Computed values

Calculations on TiPd6Au2 [C2/m] with r²SCAN yield a reflectance at 450 nm of 62 %, a reflectance at 550 nm of 65 %, a reflectance at 633 nm of 65 % and a reflectance at 650 nm of 66 %.
Calculations on Ni2RuPt [P4/mmm] with r²SCAN yield a reflectance at 450 nm of 74 %, a reflectance at 550 nm of 75 %, a reflectance at 633 nm of 78 % and a reflectance at 650 nm of 78 %.
With r²SCAN, we obtain for BaAuSn4 [Cmcm] a reflectance at 450 nm of 65 %, a reflectance at 550 nm of 65 %, a reflectance at 633 nm of 63 % and a reflectance at 650 nm of 62 %.
Calculations on Ti4RhC2Se [P-6m2] with r²SCAN yield a reflectance at 450 nm of 44 %, a reflectance at 550 nm of 50 %, a reflectance at 633 nm of 47 % and a reflectance at 650 nm of 47 %.